First-principles data

crystal & system & functional & remark & activation barrier (from the adsorbed state) [eV] & transition-state energy (relative to the separated reactants) [eV] & reverse barrier (from the adsorbed products) [eV] \\
\hline
fivefold site on the (100) surface of ScF₃ & ligand transfer F* + SiCl3(CH3) → Cl* + SiFCl2(CH3), which hands Cl to a top Sc atom (originally bonded to 5 F), 1.62 nm² slab cell & rev-vdW-DF2//r2SCAN+rVV10 & r2SCAN+rVV10 missed its lab check on barriers; the barrier may be largely the molecule's release from another site & 0.35 & -0.30 & 0.39 \\